Computed values

Formula & Symmetry & System & Theory & Remark & Result \\
\hline
monoclinic HfO$_2$ & - & O$_{i}$–S$_{O}$ & PBE0 & S_O–O_i(+2) has rearranged away from the named sites & E$_b$ ((S$_{O}$–O$_{i}$)$^{••}$ formed from S$_{O}^{••}$ + O$_{i}^{×}$, energy cost of separating the pair) 3.77 eV \\
zinc-blende ZnSe & F-43m & Al on Zn's site next to a vacancy of Zn & hybrid DFT (HSE06) & the host may rearrange around Al_Zn–v_Zn(+1) & E$_b$ ((Al$_{Zn}$–Va$_{Zn}$)$^{•}$ formed from Al$_{Zn}^{•}$ + Va$_{Zn}^{×}$, energy cost of separating the pair) 0.28 eV \\
molybdenite (MoS$_2$) & P6$_3$/mmc & Ta$_{Mo}$–O$_{S}$ & DFT (r2SCAN) & - & E$_b$ ((O$_{S}$–Ta$_{Mo}$)′ formed from O$_{S}^{×}$ + Ta$_{Mo}$′, energy cost of separating the pair) 0.27 eV \\
4H-SiC & P63mc & Be on Si's site next to S on C's site & hybrid DFT (HSE06) & - & E$_b$ (Fermi energy at the valence band edge, energy cost of separating the pair) 1.82 eV; E$_b$ (Fermi energy at mid-gap, energy cost of separating the pair) 3.29 eV; E$_b$ (Fermi energy at the conduction band edge, energy cost of separating the pair) 2.35 eV; E$_b$ (neutral defects, energy cost of separating the pair) 7.15 eV \\